First-principles data

The (010) surface of Al₂As₂GaSb [Cm] (8.4-Å-thick slab) was studied in hybrid DFT (HSE06), where its electron affinity equals 3.8 eV. Within LAK, the (001) surface of KSbO2 [C2/c] (9.2 Å film) is found to have an electron affinity of 2.2 eV. A sheet of BN [P-6m2] (5 layers) was studied in DFT-LDA, where its electron affinity equals 1.8 eV. Experimentally, BN (cubic, F-43m) has an electron affinity of -0.3 eV. A sheet of AsP [C2] (1 layer) was studied in PBE+rVV10L, where its electron affinity equals 4.0 eV.